Computed values

crystal & space group & system & method & remark & result \\
\hline
Na2Li2ZrO4 & C2/m & - & PET-OMat-S (machine-learned potential) & - & lowest q = 0 optical phonon frequency ν_opt (minus sign if imaginary) 141.2 cm^-1; lattice thermal conductivity at 300 K, averaged over x, y and z 7.367 W m⁻¹ K⁻¹; mean κ_lat of the monoisotopic crystal at T = 300 K 7.426 W m⁻¹ K⁻¹ \\
Ti2CoSi & F-43m & on the lattice of Ti2CoGa & r²SCAN & - & mean nearest-neighbour (NN) spacing 2.638 angstrom; mean distance d_avg of the 8 nearest atoms from the Si site 2.638 angstrom \\
CaHN & Pnma & - & GGA-PBEsol & - & theoretical Eg (direct) 2.074 eV \\
WCo₂ & Immm & - & GGA-PBEsol & without LO-TO splitting & highest-frequency Γ mode without LO–TO splitting 240 cm^-1 \\
GeTiO4 & Cc & +1% biaxial strain in the (100) plane & r²SCAN & - & mean atomic volume 20.6 A^3/atom \\
beryllium peroxide & Pa-3 & biaxial ε∥ = -1%, (001) plane & GGA-PBEsol & without LO-TO splitting & highest-frequency Γ mode without LO–TO splitting 950 cm^-1 \\
Mg2Cd2SSe3 & P3m1 & +1% biaxial strain in the (11-20) plane & LDA & - & theoretical Eg (direct) 0.989 eV \\
BaLaSi₂ & Cmcm & - & GGA-PBEsol & - & mean atomic volume 27.8 A^3/atom \\